DFT results

Ni5Ir [C2/m] by r2SCAN + SOC => magnetocrystalline anisotropy constant 0.036 MJ/m³, magnetic anisotropy ΔE 0.0025 meV per magnetic atom